- gaseous Co(tBu-dad), name: (1,4-di-tert-butyl-1,4-diazabutadiene)cobalt: ωB97M-V without VV10//ωB97X-D3(BJ) (remark: a ground state's spin is unsure) dipole moment 0.84 D